Computed values

Formula  Symmetry  Method  N_5d(EF) of Ba in states/(eV·Ba atom)  N_5d(EF) of La in states/(eV·La atom)  N_4f(EF) of La in states/(eV·La atom)  N_2p(EF) of B in states/(eV·B atom)
BaLaB12  P4/mmm, tetragonal  r²SCAN  0.13  0.32  0.098  0.046